Computed values

single interstitial Au atom in a-Ta40W35Si25, seeded in the largest open-volume sites and relaxed, site-averaged by DFT-r2SCAN (remark: not checked against measurements; a learned potential made the glass; the glass settled further at some sites) -> formation energy in the Au-rich limit (bulk Au reference) 1.24 eV
hafnium boride HfB2 (P6/mmm, no. 191), Co replacing B (Co_B), Δμi ≤ 0 and vacancy E_f ≥ 0 as the only bounds on the rich limits, no limits from other compounds by PBEsol on r2SCAN geometries (remark: not checked against measurements; may not be converged with the cell's size) -> defect formation energy of dissolved Co, Hf-rich chemical potentials, bulk Co reference 1.12 eV, defect formation energy of dissolved Co, B-rich chemical potentials, bulk Co reference 2.74 eV
single interstitial Mo atom in a-Ta3N5, q = +4, EF = Eg/2 above the VBM, average of the lowest-energy sites of all cells by DFT-r2SCAN (remark: not checked against measurements; a learned potential made the glass) -> formation energy in the Mo-rich limit (bulk Mo reference) -2.21 eV, solution energy relative to a free Mo atom -7.82 eV
IrSi (Pnma), Os on Ir's site by optB86b-vdW on r2SCAN geometries (remark: not checked against measurements) -> solution energy of Os relative to bulk Os and bulk Ir 0.94 eV
Ta4N3 (I4/mmm), Si on N's site, vacancy-ordered rock-salt structure, the lowest of the inequivalent sites by PBEsol on r2SCAN geometries (remark: not checked against measurements) -> dissolution energy of Si with bulk Si and N2 as reference states 5.66 eV
Pd2Si (P-62m), Ag on Si's site, the lowest of the inequivalent sites, rich limits set by the pure elements or spontaneous vacancies, ignoring other compounds by DFT-r2SCAN (remark: not checked against measurements) -> defect formation energy of dissolved Ag, Pd-rich chemical potentials, bulk Ag reference -0.24 eV, defect formation energy of dissolved Ag, Si-rich chemical potentials, bulk Ag reference 1.84 eV
rhodium silicide RhSi (Pnma, no. 62), Pd replacing Rh (Pd_Rh) by DFT-r2SCAN (remark: not checked against measurements) -> solution energy of Pd relative to bulk Pd and bulk Rh 0.53 eV
an extra Sb atom in organosilicate glass (SiCOH) with one methyl group to three Si, charge 0, mean over cells' lowest sites by HSE06 on r2SCAN geometries (remark: not checked against measurements; the glass is a bond-switching model) -> solution energy relative to a free Sb atom -0.30 eV